DFT results

Crystal  Space group  Theory  Result
V$_{3}$Co$_{3}$Pt$_{2}$ intermetallic  Pmmm  r2SCAN meta-GGA  magnetisation 0.26 T; spin polarisation at Fermi level -34 %
thorium neptunium nitride (Th$_{2}$Np$_{2}$N$_{7}$)  Fd$\bar{3}$m  HSE06 hybrid DFT  calculated band gap 1.5 eV
SmCo2Al8  Pbam, #55  r2SCAN meta-GGA  electrons per atom (filled shells, Sm 5d) 2.5; band centre from the Fermi level (filled shells, Sm 5d) -2.93 eV; electrons per atom (filled shells, Co 3d) 8.1; band centre from the Fermi level (filled shells, Co 3d) -2.19 eV; electrons per atom (filled shells, Al 3p) 2.2; band centre from the Fermi level (filled shells, Al 3p) -4.06 eV
NaTlP$_{2}$O$_{7}$  P$\bar{1}$  r2SCAN meta-GGA  hole mass (at 11° from b) 4.1 m_e; hole mass (at 9° from [1−11]) 7.2 m_e; hole mass (at 13° from [10−1]) 17 m_e
palladium bismuth sulfide (Pd$_{8}$Bi$_{4}$S)  Pmm2  r2SCAN meta-GGA  absorption of a small sphere in water (400 to 700 nm) 16 μm²/μm³; absorption of a small sphere in water (700 to 1350 nm) 4.4 μm²/μm³
thallium beryllium vanadium fluoride (TlBe$_{2}$VF$_{8}$)  R$\bar{3}$  r2SCAN+U shifted to the HSE06 gap  refractive index at long wavelengths 1.52; electronic permittivity 2.30; refractive index at 589 nm 1.53; birefringence at long wavelengths 0.001; birefringence at 589 nm 0.001; Abbe number 59
potassium strontium tin telluride (K$_{2}$SrSnTe$_{4}$)  I$\bar{4}$2m  r2SCAN+rVV10  band centre from the valence band top (filled shells, Te 5s) -10.11 eV; electrons per atom (filled shells, Te 5p) 4.8; band centre from the valence band top (filled shells, Te 5p) -1.41 eV
IrCuZn$_{2}$ intermetallic  Cmmm  r2SCAN meta-GGA  width of hyperbolic range 0.00 eV; mean interband ε2 from 800 to 2500 nm 20
potassium copper scandium sulfide (KCuSc$_{2}$S$_{4}$)  Cmcm  r2SCAN meta-GGA  hole mass (along a) 0.38 m_e; hole mass (along c) 1.2 m_e; hole mass (along b) 2.5 m_e
Sc$_{6}$GaTe$_{3}$S$_{2}$  C2/m  r2SCAN meta-GGA  resistivity times mean free path along worst axis 54.8 ×10⁻¹⁶ Ω m²
PtZn$_{8}$Ga$_{2}$ intermetallic  C2/m  r2SCAN meta-GGA  permittivity at 633 nm (ε1) -19; permittivity at 633 nm (ε2) 29
CoRh$_{9}$Pt$_{2}$ intermetallic  P4/mmm  r2SCAN meta-GGA  calculated band gap 0.0 eV